{"compound": "HfPtSe₄", "system": "2D sheet", "method": "HSE03", "electron affinity [eV]": 4.86}
{"compound": "rhombohedral Zn₃InScO₆", "space_group": "R3m", "method": "MACE-MPA-0+D3(BJ) (machine-learned potential)", "volume [A^3/atom]": 12.7}